First-principles data

ZnCuSi (space group F-43m)
functional: PBEsol
volume: 14.8 Å³/atom

cubic YCu₄Ag (space group #216)
functional: HSE06
remark: doubtful: it includes the strain energy of another functional's geometry
formation energy: -0.22 eV/atom